crystal & space group & case & functional & remark & result \\
\hline
KGeH3 (potassium germyl) & Pm, monoclinic & Sn(Ge), 1 in 6 & r2SCAN+D3(BJ) & doubtful: it includes the strain energy of another functional's geometry & substitution energy 0.39 eV \\
TiTa5NiPt & Pmm2, orthorhombic & - & HSE12s & - & density of states within about 0.4 eV of the Fermi level 0.557 states/eV per atom; energy of mixing from TiTa5Pt2 and TiTa5Ni2 in the P-4m2 structure 4.894 meV/atom \\